First-principles data

O9Pb3SrTa2 in P-3m1 by PBEsol (remark: doubtful) -> harmonic average of the effective mass of holes over crystal directions 0.621 mₑ
Hf3O8Zr in I-42m, -2% biaxial strain parallel to (001) by r²SCAN (remark: doubtful) -> harmonic average of the effective mass of holes over crystal directions 1.264 mₑ
HfO4Zr in P-4m2 by r²SCAN (remark: doubtful) -> harmonic average of the effective mass of holes over crystal directions 1.599 mₑ
Ca3HfMn2O9 in P-3m1, constrained to the Sr3HfMn2O9 lattice by PBEsol (remark: doubtful) -> harmonic average of the effective mass of holes over crystal directions 3.170 mₑ